Formula  Space group  System  Method  Remark  Result
rocksalt tantalum carbide  Fm-3m, cubic  Si_Ta center  RPBE  not checked against measurements  isotropic principal value of the elastic dipole (positive if it expands the crystal) -6.4 eV
gallium phosphide  -  F_i center, in the lowest form on its migration path  PBEsol  not checked against measurements  isotropic principal value of the elastic dipole (positive if it expands the crystal) (charge -1, Fermi level at the valence band top) 3.3 eV
silicon  -  Re_i center, in its lowest form at each charge  r2SCAN  -  isotropic principal value of the elastic dipole (positive if it expands the crystal) (charge +1, Fermi level at the valence band top) 1.1 eV
CsCl-type ruthenium aluminide  -  Pd_Al center  RPBE  not checked against measurements  isotropic principal value of the elastic dipole (positive if it expands the crystal) 3.5 eV
iridium  -  Fe_Ir center  PBEsol  this method missed its lab check  isotropic principal value of the elastic dipole (positive if it expands the crystal) -6.0 eV
molybdenum  -  W_Mo center  r2SCAN  the same calculation in PBEsol missed its lab check  isotropic principal value of the elastic dipole (positive if it expands the crystal) 0.5 eV
titanium nitride  -  Ta_Ti center  RPBE  not checked against measurements  isotropic principal value of the elastic dipole (positive if it expands the crystal) 4.6 eV
W  Im-3m  Ge on W's site  RPBE  the same calculation in PBEsol missed its lab check  isotropic principal value of the elastic dipole (positive if it expands the crystal) -2.0 eV
magnesium oxide  -  F_i center, in the lowest form on its migration path  r2SCAN  not checked against measurements  isotropic principal value of the elastic dipole (positive if it expands the crystal) (charge -1, Fermi level at the valence band top) 20.0 eV
zincblende SiGe  -  Sn_Ge center, an ordered alloy, in its lowest form at each charge  r2SCAN  the same atoms are lower as another defect; not checked against measurements  isotropic principal value of the elastic dipole (positive if it expands the crystal) (charge 0) 5.7 eV
cubic diamond (carbon)  -  Rh_C center, in its lowest form at each charge  r2SCAN  -  isotropic principal value of the elastic dipole (positive if it expands the crystal) (charge +1, Fermi level at the valence band top) 33.4 eV
gallium arsenide  -  Ge_As center, in its lowest form at each charge  HSE06  -  isotropic principal value of the elastic dipole (positive if it expands the crystal) (charge -1, Fermi level at the valence band top) 0.8 eV
Pt  Fm-3m  Mo on Pt's site  RPBE  the same calculation in PBEsol missed its lab check  isotropic principal value of the elastic dipole (positive if it expands the crystal) -0.9 eV
rhodium metal  -  Mn_Rh center  r2SCAN  the same calculation in PBEsol missed its lab check  isotropic principal value of the elastic dipole (positive if it expands the crystal) 0.1 eV
indium phosphide  -  Ge_i center, in the lowest form on its migration path  HSE06  the same calculation in r2SCAN missed its lab check  isotropic principal value of the elastic dipole (positive if it expands the crystal) (charge +2, Fermi level at the valence band top) 10.6 eV
copper  -  Pt_Cu center  r2SCAN  the same calculation in PBEsol missed its lab check  isotropic principal value of the elastic dipole (positive if it expands the crystal) 4.9 eV
silver  -  Mo_Ag center  RPBE  the same calculation in PBEsol missed its lab check  isotropic principal value of the elastic dipole (positive if it expands the crystal) -0.2 eV
cubic titanium carbide  -  Si_C center  PBEsol  not checked against measurements  isotropic principal value of the elastic dipole (positive if it expands the crystal) 17.7 eV
sphalerite (zinc sulphide)  -  Cl_S center, in its lowest form at each charge  r2SCAN  not checked against measurements  isotropic principal value of the elastic dipole (positive if it expands the crystal) (charge +1, Fermi level at the valence band top) 4.2 eV
B2 nickel monoaluminide  Pm-3m, cubic  Fe_Al center  PBEsol  not checked against measurements  isotropic principal value of the elastic dipole (positive if it expands the crystal) -1.4 eV
nickel  -  P_Ni center  RPBE  this method missed its lab check  isotropic principal value of the elastic dipole (positive if it expands the crystal) -1.4 eV
ferrite (iron)  -  P_Fe center  PBEsol  the same calculation in RPBE missed its lab check  isotropic principal value of the elastic dipole (positive if it expands the crystal) -1.6 eV
alpha-tantalum  -  Cd_Ta center  RPBE  the same calculation in PBEsol missed its lab check  isotropic principal value of the elastic dipole (positive if it expands the crystal) 2.6 eV
aluminum  -  V_Al center  RPBE  the same calculation in PBEsol missed its lab check  isotropic principal value of the elastic dipole (positive if it expands the crystal) -2.5 eV